First-principles data

Crystal & Symmetry & Case & Theory & Remark & Result \\
\hline
YAg5As & P4/mmm & - & DFT (PBEsol) & - & min. optical phonon freq. at Γ (imag. as negative) 32.01 cm^-1 \\
InBN2 & P-4m2 & -1.5% uniaxial strain along [001] & hybrid DFT (HSE06) & - & calculated band gap Eg 2.10 eV \\
baria & P63mc & - & DFT (r2SCAN) & - & mean atomic volume 24.4 Å3/atom \\
KNa2P & Fm-3m & - & DFT (PBEsol) & doubtful & orientationally averaged electronic relative permittivity εr,∞ 7.060; polarization-averaged long-wavelength refractive index 2.657 \\
V2CrS6 & P-31m & - & rVV10 & - & magnetization M 0.14 μB/atom \\
Y3PdNiCuAl3 & P-6 & - & PET-OMat-S (machine-learned potential) & - & bulk elastic modulus 85 GPa \\
Zr4CuPd3Al4 & P2/m & - & SevenNet-l3i5 (machine-learned potential) & - & bulk elastic modulus 130 GPa \\
MoTa2VC2 & Pm & - & r²SCAN+SOC & - & ΔEf -0.55 eV/atom \\
In2SSe2 & Imm2 & - & PBEsol+D3 & - & mean atomic volume 26.5 Å3/atom \\
TiPtAl2 & P4/mmm & in the TiCuAl2 lattice & DFT (r2SCAN) & - & average nearest-neighbour interatomic distance 2.715 angstrom; average distance from the Pt site to its 12 nearest neighbors 2.735 angstrom \\
rocksalt zirconium(III) nitride & - & -1.5% (111) biaxial strain & DFT-LDA & - & (ρλ)_ab 6.699 10⁻¹⁶ Ω m²; ρλ product along [001] 6.698 10⁻¹⁶ Ω m²; strain energy per atom 7.052 meV per atom; direction-averaged in-plane stress σip (positive for tension) -6.851 GPa \\
ilmenite-type ZnTiO3 & R-3 & +2.4% biaxial strain in the (0001) plane & DFT (PBEsol) & without LO-TO splitting & highest Γ-point phonon frequency 658 cm^-1 \\
TiPdNiAl & F-43m & - & DFT (PBEsol) & without LO-TO splitting & highest Γ-point phonon frequency 296 cm^-1 \\
Na4Ag2Br3Cl3 & Amm2 & - & DFT (r2SCAN) & - & static relative permittivity 8.6 \\
NiCu2 & I4/mmm & -1.6% uniaxial strain along [110] & hybrid DFT (HSE06) & - & mean atomic volume 11.3 Å3/atom \\
BeZn4SSe4 & R3m & - & DFT (PBEsol) & - & static relative permittivity 9.6 \\
CuGeAsSe & R3m & - & DFT-LDA & - & mean atomic volume 21.0 Å3/atom \\
InAsO4 & I41/amd & - & PET-OMAD-S (machine-learned potential) & without LO-TO splitting & highest Γ-point phonon frequency 851 cm^-1 \\
Mg2AgAlTe4 & I-42m & - & hybrid DFT (HSE06) & - & calculated minimum direct band gap 2.620 eV \\
RbLiH2Cl4 & I422 & - & DFT (PBEsol) & - & mean atomic volume 21.9 Å3/atom \\
Mg2CdSnS4 & R3m & - & SG4 & - & electron band mass 0.30 m_e \\
CdSnGe2P4 & I-4 & in the CdZnGe2P4 lattice & DFT-LDA & - & calculated band gap Eg 0.00 eV \\
ZrTiN2O & C2/m & - & hybrid DFT (HSE06) & - & maximum phonon frequency at Γ (simulation cell) 692.9 cm^-1 \\
Fe2CoNi3 & P2/m & - & DFT (r2SCAN) & - & average distance from the Ni site to its 12 nearest neighbors 2.497 angstrom \\